{"compound": "InGa2AlSb4", "space_group": "Pmm2", "system": "Ge replacing Sb (next to 2 Ga and 2 In), substituted fraction x = 1/16", "method": "PBEsol", "a [Å]": 4.378, "lattice parameter b [Å]": 8.749, "c lattice constant [Å]": 6.217, "avg. dopant–NN distance (4 neighbors) [Å]": 2.529, "volumetric strain based on volume per atom [%]": -1.429}
{"compound": "Sn2Ge2SSe3", "space_group": "Pm", "method": "r2SCAN+rVV10", "a [Å]": 9.073, "lattice parameter b [Å]": 3.916, "c lattice constant [Å]": 11.17}
{"compound": "NbVO5", "space_group": "Cc", "method": "PBE", "a [Å]": 12.44, "lattice parameter b [Å]": 4.841, "c lattice constant [Å]": 5.589, "β (conventional cell) [degrees]": 103.9}
{"compound": "zinc silicate phase II", "system": "Ga replacing Si, substituted fraction x = 1/4", "method": "PBE", "a [Å]": 7.144, "c lattice constant [Å]": 6.641, "avg. dopant–NN distance (4 neighbors) [Å]": 1.860, "volumetric strain based on volume per atom [%]": 2.428}